Computed values

| formula | symmetry | theory | Im ε$_{inter}$ at ħω = 0.5 eV | Im ε$_{inter}$ at ħω = 0.75 eV | Im ε$_{inter}$ at ħω = 1 eV | Im ε$_{inter}$ at ħω = 1.25 eV | Im ε$_{inter}$ at ħω = 1.5 eV | Im ε$_{inter}$ at ħω = 2 eV |
|---|---|---|---|---|---|---|---|---|
| SrZn3Sn3 | R-3m | DFT-r2SCAN | 111 | 56 | 32 | 21 | 21 | 21 |